Computed values

Task: estimate the HSEsol result for wurtzite MgTe.
Answer: calculated band gap 3.28 eV
Experimentally, it has a band gap of 3.49 eV (β, wurtzite, direct).

Q: What does DFT-HSE06 give for LiAgO2 (Pmna)?
A: The volume is 11.5 Å³/atom.

Task: estimate the r2SCAN+rVV10 result for (SCl3)(ICl4) (Cm).
Answer: density 2.41 g/cm³, energy above competing phases 50 meV/atom and cohesive energy 1.84 eV/atom

Task: estimate the DFT-r2SCAN result for ScFe6Be6 (Immm).
Answer: volume 10.6 Å³/atom